Within r2SCAN+rVV10, the reaction O-H* + HfCp(OMe)3 → O-Hf(OMe)3* + CpH (HfCp(OMe)3 = (cyclopentadienyl)trimethoxohafnium) on native-oxide model for ruthenium consisting of a disordered RuO₂ layer on Ru(0001) with 3.8 OH per square nanometre (surface cell area 1.57 nm²) (remark: one patch of a glass that a learned potential made) is found to have a Bader charge of the reacting H atom at the transition state of 0.33 e and a Bader charge of the reacting Hf atom at the transition state of 2.55 e. Within r2SCAN+rVV10, the reaction N-H* + Hf(OtBu)4 → N-Hf(OtBu)3* + tBuOH (Hf(OtBu)4 = tetrakis(tert-butoxo)hafnium) on amorphous Si₃N₄ slab terminated by F (4.3 per nm²) and NH (4.3 per nm²) (surface cell area 1.16 nm²) (remark: crowded by its periodic images; one patch of a glass that a learned potential made; the slab has a lower form) is found to have a Bader charge of the reacting H atom at the transition state of 0.56 e, a Bader charge of the reacting Hf atom at the transition state of 2.65 e and a Bader charge of the reacting O atom at the transition state of -1.22 e. Within r2SCAN+rVV10, the reaction O-H* + AlHMe2 → O-AlHMe* + CH4 (AlHMe2 = hydridodimethylaluminium) at a full inhibitor layer of (dimethylamino)trimethylsilane (bound by SiMe3(NMe2) + H* → SiC3H9* + C2H7N; 2.8 per nm²), less one molecule per cell, on amorphous SiO2 with 4.1 OH per nm² (1.45 nm² cell) (remark: one patch of a glass that a learned potential made; the slab has a lower form) is found to have a Bader charge of the reacting H atom at the transition state of 0.55 e, a Bader charge of the reacting Al atom at the transition state of 2.40 e and a Bader charge of the reacting C atom at the transition state of -0.67 e. Within r2SCAN+rVV10, the reaction [C6H5N]H* + Hf(NMe2)4 → [C6H5N]Hf(NMe2)3* + HNMe2 (Hf(NMe2)4 = tetrakis(dimethylamido)hafnium) at a full inhibitor layer of aniline (bound by aniline → C6H6N* + ½ H2; 2.7 per nm²) on W(110) (clean surface) (surface cell area 1.48 nm²) is found to have a Bader charge of the reacting H atom at the transition state of 0.45 e and a Bader charge of the reacting Hf atom at the transition state of 2.46 e. Within r2SCAN+rVV10, the reaction O-H* + Hf(MeCp)2Me(OMe) → O-Hf(MeCp)2Me* + MeOH (Hf(MeCp)2Me(OMe) = methoxo(methyl)bis(methylcyclopentadienyl)hafnium) at a full inhibitor layer of ethanol (bound by EtOH + OH* → C2H5O* + H2O; 5.9 per nm²) on amorphous HfO2 with 6.7 OH per nm² (1.19 nm² cell) (remark: a surface atom is drawn up, over an unknown barrier; an unconfirmed saddle; one patch of a glass that a learned potential made) is found to have a Bader charge of the reacting H atom at the transition state of 0.61 e and a Bader charge of the reacting Hf atom at the transition state of 2.32 e. The reaction O-H* + HfCl4 → O-HfCl3* + HCl at a full inhibitor layer of 3-hexyne (bound by hexyne + H* → C6H11*; 2.7 per nm²), less one molecule per cell, on amorphous WO₃ with an OH density of 4.1 nm⁻², as a model of native W oxide (surface cell area 1.46 nm²) was studied in r2SCAN+rVV10 (remark: one patch of a glass that a learned potential made), where its Bader charge of the reacting H atom at the transition state equals 0.37 e, its Bader charge of the reacting Hf atom at the transition state equals 2.54 e and its Bader charge of the reacting Cl atom at the transition state equals -0.35 e.